In₄SbAs₃ (Pm3̄m) by r2SCAN -> near-Fermi-level density of states (DOS, window half-width ≈ 0.2 eV) 0.580 states/eV per atom
NbHfSi₂C₄ (P3m1), under biaxial strain of -1.5% in the (0001) plane by PBEsol+SOC -> near-Fermi-level density of states (DOS, window half-width ≈ 0.2 eV) 0.381 states/eV per atom
AlEr₂La (P4/mmm) by PBEsol (remark: doubtful) -> near-Fermi-level density of states (DOS, window half-width ≈ 0.2 eV) 3.366 states/eV per atom
WOBr₃ (tungsten oxytribromide) (C2/m), ε_[100] = +1%, uniaxial by OFR2 -> near-Fermi-level density of states (DOS, window half-width ≈ 0.2 eV) 0.937 states/eV per atom
Sn₃Ca₂ (Immm) by SOGGA -> near-Fermi-level density of states (DOS, window half-width ≈ 0.2 eV) 0.536 states/eV per atom
CuAg₂SiS₄ (I4̄) by HSE06 -> near-Fermi-level density of states (DOS, window half-width ≈ 0.2 eV) 0.715 states/eV per atom
ZnSc₃N (Pm3̄m) by LDA (remark: doubtful: the average over energy may be far from the value at the Fermi level itself, and can even change the other way) -> near-Fermi-level density of states (DOS, window half-width ≈ 0.2 eV) 1.083 states/eV per atom
VSi2 (P6222), on the lattice of HfSi2 by r²SCAN+rVV10 -> near-Fermi-level density of states (DOS, window half-width ≈ 0.2 eV) 0.619 states/eV per atom
W3Si4 (I4/mmm), +2.25% shear strain between [110] and [001] by HSE06 -> near-Fermi-level density of states (DOS, window half-width ≈ 0.2 eV) 0.160 states/eV per atom, elastic strain energy 5.103 meV atom⁻¹, shear stress 5.311 GPa
InWTi₂ (P4/mmm) by LDA (VWN) -> near-Fermi-level density of states (DOS, window half-width ≈ 0.2 eV) 0.679 states/eV per atom, mean carrier speed at the Fermi energy 3.341 10⁵ m/s
TiMoZn4 (F-43m) by AM05 -> near-Fermi-level density of states (DOS, window half-width ≈ 0.2 eV) 0.479 states/eV per atom
CuZnLa₂ (Amm2) by HSE06 -> near-Fermi-level density of states (DOS, window half-width ≈ 0.2 eV) 0.858 states/eV per atom, mean carrier speed at the Fermi energy 2.424 10⁵ m/s
BaLaCu2Bi2 (P-3m1) by revTPSS -> near-Fermi-level density of states (DOS, window half-width ≈ 0.2 eV) 0.570 states/eV per atom
Cu5SnSb (P4/mmm) by r2SCAN -> near-Fermi-level density of states (DOS, window half-width ≈ 0.2 eV) 0.264 states/eV per atom
AgNiCaSi₂ (I4̄m2), with the lattice vectors of CaNiCuSi₂ by LDA -> near-Fermi-level density of states (DOS, window half-width ≈ 0.2 eV) 0.480 states/eV per atom
Rh₃Zn (I4/mmm) by HISS -> near-Fermi-level density of states (DOS, window half-width ≈ 0.2 eV) 0.465 states/eV per atom, mean carrier speed at the Fermi energy 4.459 10⁵ m/s
Ru2AlGa (P4/mmm) by LDA -> near-Fermi-level density of states (DOS, window half-width ≈ 0.2 eV) 0.792 states/eV per atom, mean carrier speed at the Fermi energy 4.872 10⁵ m/s
Cd₄Ba₂P₂SbAs (I4mm), with the lattice vectors of Ba₂Ca₄P₂SbAs by r2SCAN -> near-Fermi-level density of states (DOS, window half-width ≈ 0.2 eV) 0.330 states/eV per atom
GaPdCaBa (R3m) by PBEsol -> near-Fermi-level density of states (DOS, window half-width ≈ 0.2 eV) 0.938 states/eV per atom, G_Hill 8.43 GPa, Hill Young's modulus EH 22.48 GPa, single-crystal elastic constant C11 53.73 GPa, single-crystal elastic constant C12 35.93 GPa, single-crystal elastic constant C13 12.08 GPa
AlIn₄As₃Sb₂ (R3m), under biaxial strain of -1.5% in the (0001) plane by optB88-vdW -> near-Fermi-level density of states (DOS, window half-width ≈ 0.2 eV) 0.037 states/eV per atom
V2CSn (R-3m) by HSE06 -> near-Fermi-level density of states (DOS, window half-width ≈ 0.2 eV) 0.517 states/eV per atom, mean carrier speed at the Fermi energy 5.030 10⁵ m/s
AlZnAu₂Mg (P3m1) by PBEsol+D3(BJ) -> near-Fermi-level density of states (DOS, window half-width ≈ 0.2 eV) 0.233 states/eV per atom
Zn₂PtSc (Fm3̄m) by optB88-vdW -> near-Fermi-level density of states (DOS, window half-width ≈ 0.2 eV) 0.363 states/eV per atom, mean carrier speed at the Fermi energy 6.405 10⁵ m/s
Pd₅Ni (P6̄2m) by PBEsol (remark: doubtful: two programs disagree under PBEsol) -> near-Fermi-level density of states (DOS, window half-width ≈ 0.2 eV) 1.839 states/eV per atom, maximum site-projected spin moment 0.975 μB